r2SCAN predicts that Ga<sub>2</sub>Al<sub>4</sub>CrV<sub>4</sub>SiO<sub>24</sub> (#1) has a formation energy per atom of -2.61 eV atom⁻¹.
r2SCAN gives RbSc<sub>2</sub>Hf<sub>4</sub>TiN<sub>8</sub> (#166) a formation energy per atom of -1.84 eV atom⁻¹.